Computed values

[DFT-HSE06] MoN in #62: electronic density of states near the Fermi level (within about 0.2 eV) = 0.249 states/eV per atom
[DFT-HSE06] Mn2Co3PtNi2 in #25 (remark: doubtful: it relaxed to a cell whose proportions differ from the given one's by over 8%): electronic density of states near the Fermi level (within about 0.2 eV) = 0.207 states/eV per atom, spin polarization near the Fermi level = -4.61 %, largest on-site spin moment = 4.149 Bohr magnetons
[DFT-r2SCAN] CoPtRu2Si5 in #156, fixed CoPtNi2Si5 cell: electronic density of states near the Fermi level (within about 0.2 eV) = 0.522 states/eV per atom
[DFT-r2SCAN] WRu4NiAl2 in #166, -2.4% isotropic strain within the (10-10) plane: electronic density of states near the Fermi level (within about 0.2 eV) = 0.637 states/eV per atom, mean in-plane normal stress in the tension-positive convention = -12.44 GPa
[DFT-PBEsol] Sc3CoGa3Ge2 in P-62m, -1.5% uniaxial strain along [1-100]: electronic density of states near the Fermi level (within about 0.2 eV) = 0.304 states/eV per atom, strain energy = 1.920 meV atom⁻¹, longitudinal stress in uniaxial tension (+) or compression (−) = -2.543 GPa
[DFT-r2SCAN] Pd5CuCd4 in #123, +3% strain applied along the [110] axis: electronic density of states near the Fermi level (within about 0.2 eV) = 0.291 states/eV per atom, strain energy = 4.959 meV atom⁻¹, longitudinal stress in uniaxial tension (+) or compression (−) = 3.376 GPa
[rMS-RPBEl] Sc3Mn2IrSnGe2 in #38, +4.5% strain applied along the [010] axis: electronic density of states near the Fermi level (within about 0.2 eV) = 0.502 states/eV per atom, spin polarization near the Fermi level = -13.02 %, largest on-site spin moment = 3.425 Bohr magnetons
[HSE12s+SOC] V5Ta in #189: electronic density of states near the Fermi level (within about 0.2 eV) = 1.218 states/eV per atom
[DFT-PBEsol] Fe3CoNi2 in #12, fixed Fe3CoPd2 cell: electronic density of states near the Fermi level (within about 0.2 eV) = 1.038 states/eV per atom, spin polarization near the Fermi level = -67.69 %, VRH shear modulus G = 47.09 GPa, Young's modulus (Voigt–Reuss–Hill average) = 122.5 GPa, largest on-site spin moment = 2.788 Bohr magnetons, Hill-averaged Poisson ratio = 0.301
[OFR2] Ta2Fe3Al in #123: electronic density of states near the Fermi level (within about 0.2 eV) = 0.606 states/eV per atom, spin polarization near the Fermi level = 70.17 %, largest on-site spin moment = 1.207 Bohr magnetons
[DFT (LDA)] Hg2Sn2S3Te in P4mm: electronic density of states near the Fermi level (within about 0.2 eV) = 0.352 states/eV per atom
[PBEsol+SOC] W2CrMn in #225, fixed V2CrMn cell: electronic density of states near the Fermi level (within about 0.2 eV) = 0.767 states/eV per atom, largest on-site spin moment = 0.000 Bohr magnetons